Calculated properties

Q: What does GW (G0W0 from r2SCAN) give for AgIn₂PSe₂ (I4̄m2)?
A: The calculated direct band gap is 0.94 eV, the calculated band gap with SOC is 0.90 eV and the calculated smallest direct gap including spin–orbit coupling (SOC) is 0.90 eV.

Q: What does r²SCAN give for AsScY (I4/mmm)?
A: The TC is 243 K, the TMF is 510 K and the ΘCW is 510 K.

Task: estimate the r²SCAN result for IrSnY₂ (P4/mmm).
Answer: electric field gradient Vzz at Ir 8.51 ×10²¹ V/m², (Vxx − Vyy)/Vzz at the Ir site 0.00, unsigned quadrupole coupling constant (QCC) of Ir 168 MHz and highest nuclear quadrupole resonance frequency of iridium 83.9 MHz

Task: estimate the r²SCAN result for NiSb/InAlAs₂(001).
Answer: interfacial energy 0.82 J m⁻²

Task: estimate the r2SCAN+rVV10 result for Ni2FeSe6 (C2/m).
Answer: resistivity–mean free path product along the worst axis 64.0 ×10⁻¹⁶ Ω m²

Task: estimate the r2SCAN with HSE06's shift result for amorphous Sb20Se80.
Answer: calculated optical band gap (Tauc) 1.486 eV and RI at 1550 nm 2.878

Task: estimate the r²SCAN result for the 193Ir Mössbauer resonance in BaIrSr₆ (C2/c).
Answer: nuclear quadrupole splitting of Ir -0.49 mm/s, electric field gradient Vzz at Ir -2.91 ×10²¹ V/m² and (Vxx − Vyy)/Vzz at the Ir site 0.72

Task: estimate the r²SCAN result for BiNiPt₅ (P4/mmm).
Answer: occupied Ni 3d band center relative to the Fermi level -2.54 eV, occupied Pt 5d band center relative to the Fermi level -3.29 eV and occupied Bi 6s band center relative to the Fermi level -11.44 eV